Calculated properties

MnFe2Pt4Ni5 (Pmmm) | PET-OMat-S (machine-learned potential) | incompressibility: 177 GPa
W3AlC2 (P63/mmc) | PET-OMat-S (machine-learned potential) | incompressibility: 231 GPa
Sc2Nb2Al3 (P6/mmm) | PET-MAD-S 1.6 (machine-learned potential) | incompressibility: 104 GPa
ZrSiSe (No. 129) | PBE | incompressibility: 75 GPa; vs observed: bulk modulus 80 GPa (tetragonal P4/nmm, 298 K, Birch-Murnaghan fit, B0' = 16, high-pressure synchrotron XRD)